{"compound": "scandium triiodide", "space_group": "P63/mmc", "method": "r2SCAN+D4", "electron DOS mass [mₑ]": 1.74, "smallest splitting between the lowest and next conduction bands near the conduction band minimum [eV]": 0.02, "electron effective mass in the lightest direction [mₑ]": 0.40, "heaviest principal electron mass [mₑ]": 5.09, "vertical energy gap from the conduction band edge to the next band up [eV]": 0.19, "hole density-of-states effective mass [mₑ]": 2.31}
{"compound": "NaMgCd3P3", "space_group": "Cm", "method": "r2SCAN, averaged at 300 K", "average effective mass of holes [mₑ]": 0.35}
{"compound": "Ba3Nb10O20", "space_group": "P2/m", "method": "DFT-r2SCAN", "mean atomic volume [Å^3/atom]": 12.8}
{"compound": "Bi2Cu2HgS5", "space_group": "R3m", "method": "r2SCAN with spin-orbit coupling", "proportion of conduction band edge spin polarization along one axis, r2SCAN meta-GGA [%]": 50, "conduction-band-edge spin splitting calculated with r²SCAN [meV]": 27, "r²SCAN spin-splitting energy ΔE at the VBM [meV]": 0.000, "Rashba coupling strength αR at the bottom of the conduction band in r2SCAN [eV Å]": 0.87, "Rashba spin-orbit coupling strength at the top of the valence band in r2SCAN [eV Å]": 0.00}
{"compound": "scandium(III) hydride", "space_group": "R-3c", "method": "DFT-r2SCAN", "magnetic moment per atom [μB per atom]": 0.00}
{"compound": "Ca2ZnN2", "space_group": "I4/mmm", "method": "G0W0@r2SCAN (with r2SCAN's spin-orbit coupling added)", "calculated direct bandgap Eg,dir (G0W0 with SOC) [eV]": 2.28, "calculated minimum direct gap minus fundamental gap from G0W0 with spin-orbit coupling [eV]": 0.41}
{"compound": "NaLi3Bi2", "space_group": "P63/mmc", "method": "DFT-HSE06", "calculated VBM–CBM gap [eV]": 0.00}
{"compound": "CdInGaS4", "space_group": "R3m", "measured": "CdInGaS4 (hexagonal): density 4.19 g/cm³ (X-ray density); CdInGaS4 (phase not stated): smallest direct gap 2.85 eV (single crystal, 77 K, optical absorption edge)", "method": "HSE06+D3", "calculated direct band gap [eV]": 1.45, "density [g cm⁻³]": 4.52, "formation energy with respect to competing phases [meV per atom]": 92}
{"compound": "KSnSb", "space_group": "P63mc", "method": "r2SCAN+rVV10", "Fröhlich cooling rate of a hot hole [eV/ps]": 0.155, "hot-hole Fröhlich scattering time for phonon emission [fs]": 50.0, "hot-hole effective mass [mₑ]": 0.421, "dielectric factor 1/ε∞ − 1/ε_0 in the Fröhlich cooling rate": 0.0192}
{"compound": "Yb3Ag11", "space_group": "Amm2", "method": "DFT-r2SCAN", "compression modulus [GPa]": 68}
{"compound": "Mg3Ga", "space_group": "Pm-3m", "method": "DFT-r2SCAN", "magnetic moment per atom [μB per atom]": 0.00}
{"compound": "Rb2GeTeSe2", "space_group": "C2/m", "method": "r2SCAN+rVV10", "magnetic moment per atom [μB per atom]": 0.00}